First-principles data

* wurtzite AlN in P63mc, Be on Al's site next to Hf on Al's site, charge -1, spin 1/2, about C1 symmetry, nucleus: Hf with 5 N at 2.00 to 2.74 Å, part of the defect and with the most spin: DD-PBE0 on HSE06 geometries (remark: hardly checked against measurements for such a metal; the orbital term is left out, and may be large; the isotropic part lacks core polarization) A_iso(¹⁷⁷Hf) 91.0 MHz, ¹⁷⁷Hf dipolar HFC A_dip (A∥ = A_iso + 2A_dip) 19.6 MHz
* monoclinic HfO2 in P21/c, Lu on Hf's site next to Zr on Hf's site, charge +1, spin 1, about C1 symmetry, nucleus: Hf with 7 O at 2.04 to 2.20 Å, 2.11 Å from the atom with the most spin: HSE06 (remark: the isotropic part lacks core polarization) A_iso(¹⁷⁷Hf) -9.88 MHz, ¹⁷⁷Hf dipolar HFC A_dip (A∥ = A_iso + 2A_dip) -0.37 MHz